[r²SCAN] BaF2 [Fm-3m], decohesion between adjacent (111) planes, isostructural with calcium fluoride (remark: this method missed its lab check; leaves out plastic flow and lattice trapping): ideal brittle (Griffith) fracture toughness under mode I loading = 0.228 MPa m^0.5
[r²SCAN] 2H-MoS2 [P63/mmc], N on S's site next to Ta on Mo's site, 2H polytype, at the measured lattice, charge 0, Cs symmetry, local vibrational mode: the 3rd highest of 4: isotopic shift in harmonic frequency on replacing the defect's ¹⁴N with ¹⁵N = -16.8 cm⁻¹
[B3LYP-D4/C-PCM with 12 explicit outer waters] aqueous [Ni(C7H6N2)(H2O)5]²⁺, octahedral, triplet, ligand bound by 1 ring N, protonated at ring N; ligand, in any protonation state: benzimidazole: mean nickel–ring nitrogen bond length = 2.061 Å, mean Ni–O(aqua) distance = 2.120 Å, number of H-bonds donated to outer-shell waters = 10, number of hydrogen bonds donated to the solute by outer-shell water molecules = 5
[rev-vdW-DF2//r²SCAN+rVV10] bare MgO(100), reaction MgCl2* + TMEDA(g) → MgCl2(TMEDA)* (TMEDA = tetramethylethylenediamine) at a top Mg atom (originally bonded to 5 O), 1.41 nm² cell (remark: not checked against measurements; a state may be metastable): ligand-uptake reaction energy = -0.85 eV
[ωB97M-V//ωB97X-D3(BJ)] MoOCl4 + SiF2 → MoO(SiClF2)Cl3 (insertion, gas phase) (remark: this method missed its lab check on transition metals' reaction enthalpies): 298 K reaction enthalpy = -197.2 kJ mol⁻¹, reaction Gibbs free energy (T = 100 °C, p = 1 bar) = -134.9 kJ mol⁻¹, reaction Gibbs free energy (T = 200 °C, p = 1 bar) = -117.5 kJ mol⁻¹, reaction Gibbs free energy (T = 300 °C, p = 1 bar) = -100.3 kJ mol⁻¹, reaction Gibbs free energy (T = 400 °C, p = 1 bar) = -83.1 kJ mol⁻¹
[RPBE//r²SCAN+rVV10] clean ruthenium (0001) surface, inhibitor layer of 1,2-ethanedithiol (bound by ethanedithiol → C2H5S2* + ½ H2), 1.57 nm² of surface per supercell (remark: r2SCAN+rVV10 missed its lab check on layers' densities and losses): saturation coverage θ_sat (filled until no sites remain or further molecules gain over 2.0 eV less than the first) = 3.8 molecules per nm²
[HSE06 (partly with r²SCAN force constants) + T-matrix and Boltzmann transport] zinc-blende GeSi, carbon on the silicon site, ordered cell, neutral defect density 1e20 cm⁻³ (remark: the same calculation in r2SCAN missed its lab check; the real, disordered material conducts heat much less well): mode-averaged phonon-defect scattering rate at ν = 0.5 THz = 0.0017 ns⁻¹, mode-averaged phonon-defect scattering rate at ν = 1 THz = 0.034 ns⁻¹, mode-averaged phonon-defect scattering rate at ν = 1.5 THz = 0.24 ns⁻¹, mode-averaged phonon-defect scattering rate at ν = 2 THz = 1.2 ns⁻¹, mode-averaged phonon-defect scattering rate at ν = 3 THz = 25 ns⁻¹, mode-averaged phonon-defect scattering rate at ν = 4 THz = 68 ns⁻¹
[RPBE//r²SCAN+rVV10] GaF3(01-12) at its fivefold site, reaction Ga(NH3)2* + 3 F* → Ga vacancy + GaF3(NH3)2(g) at a top Ga atom (originally bonded to 5 F), 2.01 nm² cell (remark: not checked against measurements; a state may be metastable): E_des of the etch product = 1.69 eV
[scalar-relativistic PBE0] isolated neutral C–Ag atom pair, lowest state found, head-on (180° c.m. scattering), c.m. energies (remark: not checked against measurements): distance of closest approach at 1 eV = 1.522 Å, distance of closest approach at 3 eV = 1.427 Å, distance of closest approach at 10 eV = 1.251 Å, distance of closest approach at 30 eV = 1.044 Å, distance of closest approach at 100 eV = 0.812 Å, distance of closest approach at 300 eV = 0.619 Å
[a collision-limit estimate on ωB97M(2)//PBE0-D3(BJ)] gas-phase reaction Y(dmamp)3 → Y(dmamp)2 + dmamp, dmamp: 1-dimethylamino-2-methyl-2-propoxo (remark: not checked against measurements; the functionals disagree widely): log10 of the upper limit to the high-pressure-limit rate constant (s⁻¹) at 200 °C = -37.5, log10 of the upper limit to the high-pressure-limit rate constant (s⁻¹) at 300 °C = -27.2, log10 of the upper limit to the high-pressure-limit rate constant (s⁻¹) at 400 °C = -19.9
[transition-state theory on rev-vdW-DF2//r²SCAN+rVV10 (no better than guessing on published processes)] bare Mo(110) vs. AlN(0001) with every outermost Al atom capped, NH2:NH3 = 3:1, initial uptake of MoOCl4 with no inhibitor, precursor partial pressure 10 Pa (remark: this method missed its lab check on sticking probabilities; first steps on ideal surfaces, not a film's selectivity; this approach missed its lab check on selectivity; uptake on Mo(110) may be too high): log10 of the Mo(110)/AlN uptake rate ratio at 250 °C = 5.2, log10 of the Mo(110)/AlN uptake rate ratio at 400 °C = 5.1, log10 of the Mo(110)/AlN uptake rate ratio at 550 °C = 5.1
[HSE06 ΔSCF on r²SCAN+rVV10 geometries] bare, unpassivated (0001) surface of the α polymorph of Al2O3, surface Al atom (bonded to 3 O, and to N of the adsorbate; 0.3 Å above the adsorbate-free surface's top heavy atom) beside intact adsorbed pyridine, areal coverage of 0.73 per square nanometer: Al 2p3/2 CLS relative to the substrate component = -0.47 eV